Calculated properties

| compound | space group | system | functional | remark | result |
|---|---|---|---|---|---|
| PbZnS2 | Pmn21 | - | optPBE-vdW | - | formation energy -0.73 eV/atom |
| ZrMoZn4 | F-43m | +1% biaxial (111) strain at constant perpendicular cell length | PET-OMat-S (machine-learned potential) | without LO-TO splitting | highest zone-center phonon 301 cm-1 |